{"formula": "α-cristobalite SiO2(101) with 4.9 F per nm²", "case": "etch step (*O)3SiF + COF2(g) → (*O)2SiF2 + *OCOF (COF2 breaking the Si-O back bond), 1.63 nm² cell", "xc": "r2SCAN+rVV10", "remark": "charges from the smooth valence density", "q_Bader(TS) summed over the atoms from the gas [e]": -0.25, "sum of the Bader charges of the atoms from the gas phase (products adsorbed) [e]": -0.26}
{"formula": "clean β-Si3N4(10-10) surface", "case": "etch step PF3(g) → F (on 1 Si) + PF2 (on 1 N), with the surface's N-Si and N-Si parted (PF3 breaking its P-F bond), simulation box with 1.32 nm² in-plane area", "xc": "r2SCAN+rVV10", "remark": "charges from the smooth valence density", "sum of the Bader charges of the atoms from the gas phase (products adsorbed) [e]": -0.20}